Calculated properties

We ran DFT-PBE on In4CuAu (space group I422) and found that its theoretical density is 9.167 g/cm3, its mean NN distance is 2.880 Å, its cell length a is 6.867 Å, its c-axis lattice parameter is 5.529 Å and its mean Au-site bond distance (CN = 10) is 2.903 Å.